Computed values

ethylenediamine adsorbed on α-cristobalite SiO2(101) with 4.9 single silanols per nm², molecular adsorption, coverage 0.61 nm⁻²; HSE06-D3//r²SCAN+rVV10 (remark: the same calculation in r2SCAN+rVV10 missed its lab check); adsorption energy, defined as E(adsorbate/surface) − E(surface) − E(free adsorbate) -1.13 eV